Computed values

formula; symmetry; case; method; result
KCuTe(11-20) surface; P-6m2; 19.7 Å thick film; DFT (PBEsol); calculated minimum vertical band gap 0.989 eV
Ti2W; P-3m1; neutral titanium antisite on the tungsten site, supercell of 27 atoms; DFT-LDA; DOS near E_F (about ±0.4 eV) 1.445 states/eV per atom